| Formula | Space group | System | Theory | Remark | Result |
|---|---|---|---|---|---|
| Pt<sub>4</sub>Si | P4/nmm, tetragonal | - | r2SCAN+rVV10 | - | density of states N(E) averaged over approximately E<sub>F</sub> ± 0.4 eV 0.560 states/eV per atom |
| CoSbTe | P2<sub>1</sub>/c, monoclinic | - | MACE-MPA-0 (machine-learned potential) | - | Debye temperature (elastic) 321.1 K |
| BaCu2O4 | I41/a | S substituting for O, 1 in 16 | DD-RSH-CAM | - | calculated max. energy gap near E<sub>F</sub> 2.065 eV; calculated highest occupied to lowest unoccupied eigenvalue gap 2.065 eV |
| ZnSr<sub>3</sub>Hg<sub>4</sub>O<sub>8</sub> | R-3m, rhombohedral | - | DFT-PBEsol | - | calculated E<sub>g</sub> 1.92 eV |
| Ga<sub>5</sub>BAs<sub>6</sub> | Pm, monoclinic | - | GFN1-xTB (tight binding) | - | volume per atom 22.0 Å^3/atom |
| ordered In<sub>0.25</sub>Al<sub>0.75</sub>P | R3m, rhombohedral | neutral P monovacancy (VP) (site 3 of 4), 32-atom cell | HISS | - | calculated max. energy gap near E<sub>F</sub> 0.643 eV; calculated highest occupied to lowest unoccupied eigenvalue gap 0.000 eV |
| ZnPdRhFe | F-43m, cubic | (110) surface, 6.3 Å film | r2SCAN+rVV10 | - | density of states N(E) averaged over approximately E<sub>F</sub> ± 0.2 eV 0.506 states/eV per atom; near-E<sub>F</sub> spin polarization -46.83 %; largest on-site spin moment 3.500 μ_B |
| Fe3O4 | Fd-3m | - | PBEsol+SOC | - | largest magnitude of the atomic orbital moment μ<sub>L</sub> 0.089 μ_B |
| LiMgN | F-43m | Cd substituting for Li, 1 in 16 | DFT-PBEsol | doubtful | total magnetic moment per cell 0.167 μ_B; largest on-site spin moment 0.010 μ_B |
| ScRuFe2C | P4/mmm | neutral Fe vacancy, 30-atom cell | DFT (r2SCAN) | - | density of states N(E) averaged over approximately E<sub>F</sub> ± 0.4 eV 0.695 states/eV per atom; near-E<sub>F</sub> spin polarization -49.45 %; total magnetic moment per cell 19.74 μ_B; largest on-site spin moment 2.333 μ_B |
| BaMgAuAg | R3m | - | hybrid DFT (HSE06) | - | density of states N(E) averaged over approximately E<sub>F</sub> ± 0.4 eV 0.427 states/eV per atom |
| AgNiRu<sub>2</sub> | Cmmm, orthorhombic | In replacing Ag (InAg), 1 in 9 | DFT-PBEsol | - | density of states N(E) averaged over approximately E<sub>F</sub> ± 0.4 eV 1.425 states/eV per atom |